At the PBEsol level, KBiHf2O6 in P4/mmm shows a m$_{e}$* of 0.44 m_e.
At the WC level, KYSn2O6 in P4/mmm shows a m$_{e}$* of 0.21 m_e.